PBE run on rubidium telluride in P4/nmm, no. 129 finished: enthalpy of formation = -0.96 eV atom⁻¹
r²SCAN+rVV10 run on Rb2NiP2 in Cmcm finished: enthalpy of formation = -0.33 eV atom⁻¹
r²SCANh run on GaTeI in Pnnm, no. 58 finished: enthalpy of formation = -0.55 eV atom⁻¹
r²SCAN+U run on Li3FeNbO5 in P-1, no. 2 finished: enthalpy of formation = -2.41 eV atom⁻¹
r²SCAN+rVV10 run on delafossite silver chromite finished: enthalpy of formation = -1.70 eV atom⁻¹
r²SCAN run on MnCr2Se4 in Fd-3m, no. 227 finished: enthalpy of formation = -0.90 eV atom⁻¹
r²SCAN+D4 run on ScNbI6 in P2/m finished: enthalpy of formation = -1.01 eV atom⁻¹
r²SCAN+rVV10 run on Fe2O3(OH) in Pmc21 finished: enthalpy of formation = -1.43 eV atom⁻¹